{"formula": "2H-MoSe2", "sg": "P63/mmc", "case": "Gd on Mo's site", "xc": "r2SCAN+rVV10", "gadolinium Bader net charge at a total defect charge of -2 [e]": 1.52, "gadolinium Bader net charge at a total defect charge of -3 [e]": 1.50}